Computed values

crystal	space group	system	observed	method	remark	result
orthorhombic AsB3N2	No. 42	-	-	SOGGA	-	density of states within about 0.2 eV of the Fermi energy 0.134 states/eV per atom
trigonal Nb2SeTe5Zr	No. 156	(0001) in-plane biaxial strain of +2.4%, no out-of-plane cell relaxation	-	rev-vdW-DF2	-	density of states within about 0.2 eV of the Fermi energy 0.691 states/eV per atom; average in-plane normal stress (+ tensile, − compressive) 2.558 GPa
rhombohedral Ni3Te4	No. 166	at 20 GPa	-	HISS	-	density of states within about 0.2 eV of the Fermi energy 0.453 states/eV per atom
ScAuIn	P-62m	-	-	r2SCAN+SOC	-	density of states within about 0.2 eV of the Fermi energy 0.264 states/eV per atom
orthorhombic GaSc3	No. 71	-	-	rMS-RPBEl	-	density of states within about 0.2 eV of the Fermi energy 0.896 states/eV per atom; mean Fermi velocity ⟨vF⟩ 2.762 10⁵ m/s; total energy with respect to the P63/mmc structure -31.39 meV/atom
Nb2Ir5Mn	Amm2	-	-	BEEF-vdW	-	density of states within about 0.2 eV of the Fermi energy 0.613 states/eV per atom; spin polarization near the Fermi level -12.90 %; maximum atom-resolved spin moment 2.700 μB
orthorhombic As4Hf3O2Zr	No. 38	-	-	HSE06	-	density of states within about 0.2 eV of the Fermi energy 0.092 states/eV per atom
hexagonal CuSeSn6Te	No. 174	-	-	PBEsol	-	density of states within about 0.2 eV of the Fermi energy 0.458 states/eV per atom
rhombohedral AlCu2Sr2	No. 166	-2.4% equibiaxial strain in (0001)	-	r2SCAN+SOC	-	density of states within about 0.2 eV of the Fermi energy 0.633 states/eV per atom; average in-plane normal stress (+ tensile, − compressive) -2.916 GPa
hexagonal C2GaGeMo4	No. 187	-	-	r2SCAN	-	density of states within about 0.2 eV of the Fermi energy 0.501 states/eV per atom
Ni2AuIn	P4/mmm	-0.75% biaxial strain in the (100) plane	-	r2SCAN	-	density of states within about 0.2 eV of the Fermi energy 0.303 states/eV per atom; mean Fermi velocity ⟨vF⟩ 4.172 10⁵ m/s; total energy per atom referenced to zero strain 1.273 meV/atom; average in-plane normal stress (+ tensile, − compressive) -1.761 GPa
Co5Ag3	P3m1	spins ferromagnetic	-	PBEsol	-	density of states within about 0.2 eV of the Fermi energy 0.841 states/eV per atom; spin polarization near the Fermi level -62.78 %; maximum atom-resolved spin moment 1.759 μB
tetragonal Ag3In2Sn2	No. 107	+1% equibiaxial strain in (001)	-	SCAN	-	density of states within about 0.2 eV of the Fermi energy 0.301 states/eV per atom
tetragonal CoHg4Y5	No. 123	-	-	r2SCAN	-	density of states within about 0.2 eV of the Fermi energy 0.694 states/eV per atom; spin polarization near the Fermi level 2.79 %; maximum atom-resolved spin moment 1.633 μB
L12 AlFe3	-	-	AlFe3 (phase not stated): ordered moment 1.46 μB (for Fe, Fe_A site, simple-cubic sublattice, neutron diffraction)	PBEsol	-	density of states within about 0.2 eV of the Fermi energy 0.607 states/eV per atom; spin polarization near the Fermi level -13.52 %; maximum atom-resolved spin moment 2.273 μB
hexagonal Ge2Ta	No. 180	-	-	LDA	-	density of states within about 0.2 eV of the Fermi energy 0.368 states/eV per atom
CsCl-type CoSi	No. 221	+0.5% uniaxial deformation along [111]	-	PBEsol	-	density of states within about 0.2 eV of the Fermi energy 0.901 states/eV per atom; mean Fermi velocity ⟨vF⟩ 2.450 10⁵ m/s; spin polarization near the Fermi level -54.38 %; maximum atom-resolved spin moment 0.474 μB; total energy per atom referenced to zero strain 0.159 meV/atom; applied uniaxial stress (σ > 0 for tension) 1.042 GPa
tetragonal GeLi8	No. 139	-	-	r2SCAN	-	density of states within about 0.2 eV of the Fermi energy 0.296 states/eV per atom
tetragonal AlCr5Si4	No. 123	-	-	r2SCAN	-	density of states within about 0.2 eV of the Fermi energy 0.532 states/eV per atom; maximum atom-resolved spin moment 2.437 μB
rhombohedral Pd2Se3	No. 166	at 3 GPa	-	rVV10	-	density of states within about 0.2 eV of the Fermi energy 0.563 states/eV per atom
Pd6Ag2B	Fm-3m	-	-	HSE06	-	density of states within about 0.2 eV of the Fermi energy 0.236 states/eV per atom
FeCo4Pd2Pt3	Pmm2	-	-	r2SCAN	-	density of states within about 0.2 eV of the Fermi energy 0.697 states/eV per atom; spin polarization near the Fermi level -55.69 %; maximum atom-resolved spin moment 3.234 μB
RuNi4	Immm	-	-	vdW-DF2	doubtful: the average over energy may be far from the value at the Fermi level itself, and can even change the other way	density of states within about 0.2 eV of the Fermi energy 1.865 states/eV per atom
tetragonal Cu2PtSc2	No. 139	-	-	vdW-DF	-	density of states within about 0.2 eV of the Fermi energy 0.400 states/eV per atom